Computed values

Compound & Space group & System & Method & Shortest argon-nickel distance [Å] & Shortest argon-silicon distance [Å] & off-center displacement of Ar from the vacancy at the nearest ideal Si site [Å] \\
\hline
orthorhombic Ni$_{2}$Si & Pnma & bound Ar–vacancy pair, with the vacancy on the Si site,, Ar coordinated by 10 Ni and 2 Si & r2SCAN & 2.43 & 3.10 & 0.07 \\